Calculated properties

Within PET-MAD-S 1.6 (machine-learned potential), Hf-site Zr (6-fold site) in Hf10VSnSb4 (C2) (substitution level 1/20) is found to have a substitutional energy of -0.3 eV.
Within DFT-HSE06, Nb-site Zr (site 1 of 3) in Nb3V2C2N3 (P3m1) (substitution level 1/12) is found to have a substitutional energy of 0.7 eV.
Within DFT-HSE06, Ca-site Bi in CsCaHF2 (P4/mmm) (substitution level 1/6) is found to have a substitutional energy of 6.4 eV.
Within PET-OMat-S (machine-learned potential), Ca substituting for Mg (site 2 of 3) in Mg5Zn3O8 (P2/m) (1 in 10) is found to have a substitutional energy of 0.1 eV.
Zn-site In (6-fold site) in Ti3Zn3N (Fd-3m) (substitution level 1/12) was studied in DFT-PBEsol, where its substitutional energy equals 0.6 eV.
Within DFT-PBEsol, Ge-site Sn (site 4 of 4) in Gd2Ge2O7 (P1) (substitution level 1/8) is found to have a substitutional energy of 1.2 eV.
Within r2SCAN+D3(BJ), Se-site Br in HfSnS3Se (P-1) (substitution level 1/4) is found to have a substitutional energy of -0.1 eV.
As-site P in Sc3AsS2 (C2/m) (substitution level 1/5) was studied in DFT-HSE06, where its substitutional energy equals -0.5 eV.
Pt-site Co in A15 Mo3Pt (Pm-3n) (substitution level 1/8) was studied in DFT-HSE06 (remark: doubtful), where its substitutional energy equals 0.6 eV.
Within PET-OMat-S (machine-learned potential), C-site B (next to 1 Mo and 3 Si) in WMoSi3C5 (R3m) (substitution level 1/20) is found to have a substitutional energy of 1.2 eV.
Ga-site Pb in MgLaPd2Ga (I-4m2) (substitution level 1/5) was studied in DFT-r2SCAN, where its substitutional energy equals 0.5 eV.
Ir-site Mo (site 2 of 2) in TaIr (Pmma) (substitution level 1/12) was studied in DFT-PBEsol (remark: doubtful: the cell, or its vacuum, may be too small for this result), where its substitutional energy equals 1.6 eV.
Within DFT-PBEsol, Ag-site Pt (next to 8 Ca) in Ca6IrAg5 (C2/m) (substitution level 1/15) is found to have a substitutional energy of -1.1 eV.
Within r2SCAN+rVV10, Pt substituting for Au in L12 AuCu3 (Pm-3m) (1 in 8) (remark: doubtful) is found to have a substitutional energy of -0.7 eV.
Within PBEsol+D3, Si-site Al (site 2 of 3) in beta′-Mg9Si5 (substitution level 1/10) (remark: doubtful: it includes the strain energy of another functional's geometry) is found to have a substitutional energy of 0.7 eV.
Within DFT-PBEsol, Pd-site Au (site 1 of 4) in Fe2CoPd9 (P4/mmm) (substitution level 1/36) is found to have a substitutional energy of 0.1 eV.
P-site C in LaRhP (I4_1md) (substitution level 1/10) was studied in SevenNet-0 (machine-learned potential), where its substitutional energy equals 2.7 eV.
Li-site B in ferroelectric LiTaO3 (R3c) (substitution level 1/8) was studied in DFT (LDA) (remark: doubtful: it includes the strain energy of another functional's geometry), where its substitutional energy equals 3.9 eV.
Within DFT-r2SCAN, Tl-site Sn (site 1 of 2) in RbTlBr3 (R-3) (substitution level 1/6) is found to have a substitutional energy of -0.4 eV.
Within DFT-r2SCAN, S-site P (site 5 of 5) in Cd8S5Te3 (Cm) (substitution level 1/10) is found to have a substitutional energy of 2.1 eV.
Within DFT-r2SCAN, In substituting for Sn in MgCd3Sn2O8 (Imm2) (1 in 4) is found to have a substitutional energy of 1.8 eV.
Au substituting for Mo in MoP (P3m1) (1 in 18) was studied in SOGGA (remark: doubtful: it includes the strain energy of another functional's geometry), where its substitutional energy equals 3.7 eV.
Pd-site Zn in YPt5Pd2 (Pbam) (substitution level 1/8) was studied in r2SCAN-L (remark: doubtful: it includes the strain energy of another functional's geometry), where its substitutional energy equals -0.8 eV.
La substituting for Sc in ScIrAu2 (P4/mmm) (1 in 8) was studied in SG4 (remark: doubtful: it includes the strain energy of another functional's geometry), where its substitutional energy equals 1.2 eV.